Formula  Symmetry  Case  Functional  Result
Cu4Be (11-2) surface  P21/m  slab: large  BEEF-vdW, on RPBE's structures  Cl adsorption energy (BEEF-vdW) -1.25 eV; adsorption energy ΔE_ads of OH calculated with the BEEF-vdW functional -1.17 eV; ΔE_Cl* − ΔE_OH* (BEEF-vdW) -0.08 eV
TiSnTe (001) surface  P4/nmm  slab: large  BEEF-vdW, on RPBE's structures  Cl adsorption energy (BEEF-vdW) -0.77 eV